{"compound": "interstitial O atom at the (211) twin interface of WSi₂ (C11b)", "system": "one solute per 0.85 nm² of boundary area", "method": "PBEsol", "remark": "not checked against measurements", "segregation energy from an interstitial site in bulk WSi2 (negative if bound) (most stable site) [eV]": -2.02}